Simulation summary

a relaxation time of 10 fs in r2SCAN with spin-orbit coupling gives α-palladium(II) chloride in Pnnm (temperature: 600, doping: 21) an n-type PF_max (600 K, τ = 10 fs) of 81.4 μW/(cm K²) and a p-type PF_max (600 K, τ = 10 fs) of 14.9 μW/(cm K²). r2SCAN with spin-orbit coupling gives rhombohedral BaSn2As2 in R-3m (temperature: 600, doping: 20) an n-type PF_max (600 K, τ = 10 fs) of 27.0 μW/(cm K²), a p-type conductivity mass at 600 K and a doping level of 10²⁰ cm⁻³ of 0.38 m_e, a p-type PF_max (600 K, τ = 10 fs) of 19.0 μW/(cm K²) and a maximum p-type power factor along the best axis at 600 K (τ = 10 fs) of 22.3 μW/(cm K²). a relaxation time of 10 fs in r2SCAN with spin-orbit coupling predicts that tetragonal SrBeAsH in P4/nmm has an n-type PF_max (600 K, τ = 10 fs) of 33.8 μW/(cm K²) and a p-type PF_max (600 K, τ = 10 fs) of 30.2 μW/(cm K²). a relaxation time of 10 fs in r2SCAN with spin-orbit coupling gives LiBaP in P-6m2 an n-type PF_max (600 K, τ = 10 fs) of 63.1 μW/(cm K²) and a p-type PF_max (600 K, τ = 10 fs) of 20.8 μW/(cm K²). a relaxation time of 10 fs in r2SCAN predicts that LiSbTe2 in R-3m (temperature: 600, doping: 19) has an n-type PF_max (600 K, τ = 10 fs) of 105.6 μW/(cm K²) and a p-type PF_max (600 K, τ = 10 fs) of 79.9 μW/(cm K²). a relaxation time of 10 fs in r2SCAN with spin-orbit coupling gives rhombohedral SrSiH6 in R-3m (temperature: 600, doping: 21) an n-type PF_max (600 K, τ = 10 fs) of 7.4 μW/(cm K²) and a p-type PF_max (600 K, τ = 10 fs) of 98.8 μW/(cm K²). a relaxation time of 10 fs in r2SCAN predicts that tetragonal Li3CuTiSe4 in P-42m (temperature: 600, doping: 21) has an n-type PF_max (600 K, τ = 10 fs) of 19.2 μW/(cm K²) and a p-type PF_max (600 K, τ = 10 fs) of 25.3 μW/(cm K²). a relaxation time of 10 fs in r2SCAN with spin-orbit coupling gives trigonal SrMg3Sb2H2 in P-3m1 (temperature: 600, doping: 20) an n-type PF_max (600 K, τ = 10 fs) of 40.7 μW/(cm K²) and a p-type PF_max (600 K, τ = 10 fs) of 29.9 μW/(cm K²). a relaxation time of 10 fs in r2SCAN with spin-orbit coupling gives vacancy-ordered double perovskite rubidium hexachloropalladate an n-type PF_max (600 K, τ = 10 fs) of 23.2 μW/(cm K²) and a p-type PF_max (600 K, τ = 10 fs) of 42.8 μW/(cm K²). a relaxation time of 10 fs in r2SCAN gives cubic Tl2SiCl6 in Fm-3m (temperature: 600, doping: 21) an n-type PF_max (600 K, τ = 10 fs) of 7.8 μW/(cm K²) and a p-type PF_max (600 K, τ = 10 fs) of 33.6 μW/(cm K²). Boltzmann transport at a constant relaxation time (r2SCAN's bands fitted to HSE06's, with spin-orbit coupling) gives monoclinic Pb3Te2Br2 in C2/m an n-type PF_max (600 K, τ = 10 fs) of 10.1 μW/(cm K²), a peak thermoelectric power factor (PF) for electrons along the most favorable axis at 600 K with a constant relaxation time of 10 fs of 27.7 μW/(cm K²), a p-type PF_max (600 K, τ = 10 fs) of 13.6 μW/(cm K²), a maximum p-type power factor along the best axis at 600 K (τ = 10 fs) of 31.1 μW/(cm K²), a conductivity effective mass at an electron concentration of 10²⁰ cm⁻³ and 600 K of 0.27 m_e and a CRTA Seebeck coefficient α at an n-type carrier density of 10²⁰ cm⁻³ and 600 K of -97 μV K⁻¹. Boltzmann transport at a constant relaxation time (r2SCAN's bands fitted to HSE06's, with spin-orbit coupling) predicts that CuH in P63mc has an n-type PF_max (600 K, τ = 10 fs) of 25.7 μW/(cm K²), a peak thermoelectric power factor (PF) for electrons along the most favorable axis at 600 K with a constant relaxation time of 10 fs of 63.6 μW/(cm K²), a p-type PF_max (600 K, τ = 10 fs) of 63.0 μW/(cm K²), a maximum p-type power factor along the best axis at 600 K (τ = 10 fs) of 86.4 μW/(cm K²), a conductivity effective mass m*c at 600 K for an electron concentration of 10²¹ cm⁻³ of 0.35 m_e and an n-type Seebeck coefficient S (CRTA, n = 10²¹ cm⁻³, T = 600 K) of -54 μV K⁻¹. a relaxation time of 10 fs in r2SCAN predicts that Rb2AuBi in Cmcm (temperature: 600, doping: 19) has an n-type PF_max (600 K, τ = 10 fs) of 42.6 μW/(cm K²) and a p-type PF_max (600 K, τ = 10 fs) of 24.6 μW/(cm K²). a relaxation time of 10 fs in r2SCAN with spin-orbit coupling gives trigonal ordered NiHfSe0.5S1.5 in P3m1 (temperature: 600, doping: 21) an n-type PF_max (600 K, τ = 10 fs) of 60.8 μW/(cm K²) and a p-type PF_max (600 K, τ = 10 fs) of 11.2 μW/(cm K²). a relaxation time of 10 fs in r2SCAN with spin-orbit coupling gives orthorhombic RbPbSb in Imm2 (temperature: 600, doping: 20) an n-type PF_max (600 K, τ = 10 fs) of 85.7 μW/(cm K²) and a p-type PF_max (600 K, τ = 10 fs) of 51.1 μW/(cm K²). Boltzmann transport at a constant relaxation time (r2SCAN's bands fitted to HSE06's, with spin-orbit coupling) gives tetragonal Sr2PtH4 in I4/mmm an n-type PF_max (600 K, τ = 10 fs) of 78.5 μW/(cm K²), a peak thermoelectric power factor (PF) for electrons along the most favorable axis at 600 K with a constant relaxation time of 10 fs of 117.3 μW/(cm K²), a p-type PF_max (600 K, τ = 10 fs) of 19.1 μW/(cm K²), a maximum p-type power factor along the best axis at 600 K (τ = 10 fs) of 28.6 μW/(cm K²), a conductivity effective mass at an electron concentration of 10²⁰ cm⁻³ and 600 K of 0.39 m_e and a CRTA Seebeck coefficient α at an n-type carrier density of 10²⁰ cm⁻³ and 600 K of -285 μV K⁻¹.